{"formula": "Ca4Cd4GeSi3", "sg": "I4mm, tetragonal", "xc": "BEEF-vdW", "remark": "doubtful: it includes the strain energy of another functional's geometry", "energy of mixing from CaCdGe and CaCdSi in the P4/nmm structure [meV/atom]": 0.581}